DFT results

crystal & space group & method & density of states at the Fermi energy [per eV per atom] \\
\hline
Ba2LuO4 & No. 139 & r²SCAN & 0.61 \\
Mg4AgZn3 & No. 166 & r²SCAN & 0.29 \\